Calculated properties

Formula, Space group, System, Method, Remark, Result
Fr2Li3I2Br3, C2/m, -, r²SCAN+SOC, -, cell volume per atom 35.6 Å3/atom
NbPdGe, P-62m, -, r2SCAN meta-GGA, -, cell volume per atom 15.9 Å3/atom
BiMgO3, R-3, -, HISS, without LO-TO splitting, ω_max(Γ) 669 1/cm
AuCs2Cl, Cmcm, under biaxial strain of +1.2% in the (001) plane, HSE06 hybrid DFT, -, calculated E_g^dir 0.963 eV; total energy per atom referenced to zero strain 0.739 meV per atom; half-trace of the in-plane stress tensor (compression negative) 0.222 GPa
Ga2NiRhLa, I-4m2, -, PET-OMat-S (machine-learned potential), -, Voigt–Reuss–Hill shear modulus 30.97 GPa; Hill Young's modulus E_H 83.92 GPa; C11 124.6 GPa; C12 78.81 GPa; C13 85.04 GPa; C33 120.7 GPa
CuCsSe, Cmcm, +1.2% strain applied along the [100] axis, optPBE-vdW, -, lowest q = 0 optical phonon frequency ν_opt (minus sign if imaginary) 21.25 1/cm
AlGaCuAu, Cmme, -, optB88-vdW, -, cell volume per atom 16.5 Å3/atom
CsRbGa2S4, C2, -, r2SCAN meta-GGA, -, formation energy -1.25 eV/atom
InAgNi, F-43m, -, r2SCAN meta-GGA, -, intrinsic resistivity at 300 K 6.1 micro-ohm cm
La4SeS3F4, Fmm2, -, r²SCAN+D3(BJ), -, calculated energy gap 1.94 eV
SnAlAgS4, I-4, -, DFT (PBEsol), -, Voigt–Reuss–Hill shear modulus 17.06 GPa; Hill Young's modulus E_H 43.94 GPa; C11 48.75 GPa; C12 21.26 GPa; C13 30.66 GPa
VHf2C, P63/mmc, -, DFT (PBEsol), -, formation energy -0.25 eV/atom
Ca2In3Sn, Cm, -, HSE06 hybrid DFT, -, electronic density of states near the Fermi level (within about 0.2 eV) 0.318 states/eV per atom
BiAgLi2Cl6, R3, -, PET-MAD-S 1.6+D3(BJ) (machine-learned potential), -, lowest q = 0 optical phonon frequency ν_opt (minus sign if imaginary) 59.21 1/cm
CuNi2PdSc4, R-3m, applied [0001]–[1-100] shear of +3%, HSE12s, -, calculated energy gap 0.00 eV
Pb3Zn2S5, C2/m, -, r2SCAN meta-GGA, -, calculated E_g^dir 0.882 eV